Calculated properties

Q: What does perturbation theory for the dielectric response (r2SCAN) give for rhombohedral RbSbO3 in R-3?
A: The electronic permittivity behind the polarons is 3.09.

Q: What does perturbation theory for the dielectric response (r2SCAN) give for monoclinic TaNbO5 in Cm?
A: The electronic permittivity behind the polarons is 4.73.